Calculated properties

Task: estimate the r2SCAN meta-GGA result for orthorhombic SrMgPd (Pnma).
Answer: elastic shear modulus 21 GPa and Young's modulus 54 GPa

Task: estimate the PBE0 result for triclinic Lu8InAl7O24 (P-1).
Answer: calculated energy gap 7.72 eV

Q: What does r2SCAN meta-GGA give for orthorhombic NbV5Ni4Si2 (Imma)?
A: The compression modulus is 185 GPa.

Task: estimate the r2SCAN meta-GGA result for monoclinic Na11CuC12O12N12 (C2).
Answer: mass per unit volume 2.68 g cm⁻³, energy above the lowest-energy combination of other phases 27 meV atom⁻¹ and cohesive energy of the solid 5.18 eV/atom

Q: What does r2SCAN meta-GGA give for Ni2Sn (I4/mmm)?
A: The mass per unit volume is 9.18 g cm⁻³, the energy above the lowest-energy combination of other phases is 91 meV atom⁻¹ and the density of states at the Fermi level is 0.68 per eV per atom.

Task: estimate the HSE06 hybrid DFT result for triclinic MnIn14TcO24 (P-1).
Answer: calculated energy gap 1.13 eV

Q: What does r2SCAN meta-GGA give for cubic PdBi3 (Im-3)?
A: The ΔE_f is -0.13 eV/atom.

Task: estimate the r2SCAN meta-GGA result for monoclinic Cs4RbCuO3 (C2/m).
Answer: mass per unit volume 4.79 g cm⁻³, energy above the lowest-energy combination of other phases 39 meV atom⁻¹ and cohesive energy of the solid 2.86 eV/atom